DFT results

## Sn(100) on an Y2SiO5(001) (X2 oxyorthosilicate structure) substrate
r2SCAN+rVV10 results
remark: this method failed a lab check: a work of adhesion's change between two substrates
work of separation W_sep: 0.650 J/m^2
min(W_sep, 2γ_metal): 0.647 J/m^2
θ_c: 84.8 degrees

## R32 Ni3S2(01-12) on Fd-3m ZnAl2O4(110), fit 2
r2SCAN+rVV10 with HSE06 band edges results
remark: this method failed a lab check: a barrier's change between two metals on one substrate
n-type Schottky barrier height: 2.20 eV
p-type Schottky barrier height: 3.84 eV

## CaSb2O6(10-12) [P-31m] contacted by Cu(100) [Fm-3m], lattice match 2
r2SCAN+rVV10 with HSE06 band edges results
remark: this method failed a lab check: a barrier's change between two metals on one substrate
n-type Schottky barrier height: 0.284 eV
p-type Schottky barrier height: 4.52 eV

## LiAlSi(110) [F-43m] contacted by TaB(010) [Cmcm]
r2SCAN+rVV10 with HSE06 band edges results
remark: this method failed a lab check: a barrier's change between two metals on one substrate
n-type Schottky barrier height: 0.329 eV
p-type Schottky barrier height: 0.135 eV